Calculated properties

When Zr4CN3 [No. 166] (external pressure of 9 GPa) is calculated with HSE06, the density of states within about 0.2 eV of the Fermi level is 0.247 states/eV per atom.
We ran vdW-DF2 on MoCo [P4/mmm] and found that its density of states within about 0.2 eV of the Fermi level is 0.756 states/eV per atom and its mean Fermi velocity is 4.733 10⁵ m/s.